hexagonal Sc3O [P6322] by PBEsol → D(E) averaged from about 0.2 eV below to about 0.2 eV above EF 1.417 states/eV per atom, isotropic shear modulus μ (Hill approximation) 52.33 GPa, Young's modulus (Voigt–Reuss–Hill average) 131.6 GPa, C11 157.3 GPa, C12 62.43 GPa, C13 50.45 GPa
TaV2C2 [R-3m] by PBEsol (remark: without LO-TO splitting) → highest phonon wavenumber at q = 0 (without LO–TO splitting) 651 cm-1
tetragonal Ba2Zn2AsSbF2 [P4mm] by PET-MAD-S 1.6 (machine-learned potential) → bulk modulus K 48 GPa
orthorhombic BaYAgTe3 [Cmcm] by r²SCAN → Debye temperature from elastic constants 180.9 K
cubic YScZnIn [F-43m] by r²SCAN → mean free path of electrons at 300 K 5.514 nm
monoclinic ordered Sn0.4Si0.6 [Cm], same cell size and shape as Ge2Si3 by r²SCAN → calculated Eg 0.0 eV
orthorhombic Au3PS4 [Pmn21] by MACE-MPA-0 (machine-learned potential) (remark: doubtful: it relaxed to a cell whose proportions differ from the given one's by over 8%) → softest optical mode frequency at q = 0 (negative if unstable) -28.70 cm-1
rhombohedral Hf3Ge3N8 [R-3m], (11-20) in-plane biaxial strain of -3% by optB86b-vdW → calculated minimum direct band gap 1.540 eV
monoclinic Sn5S2SeTe2 [C2/m] by PBEsol (remark: without LO-TO splitting) → highest phonon wavenumber at q = 0 (without LO–TO splitting) 177 cm-1
rhombohedral RbK4AuP2 [R-3m] by HSE06 → calculated minimum direct band gap 2.030 eV
NS2O [P-1], at 2 GPa by PET-OMAD-S+D3(BJ) (machine-learned potential) (remark: without LO-TO splitting) → highest phonon wavenumber at q = 0 (without LO–TO splitting) 1137 cm-1
PbGe8Si3 [P3m1] by HSEsol → mean atomic volume 23 Å³/atom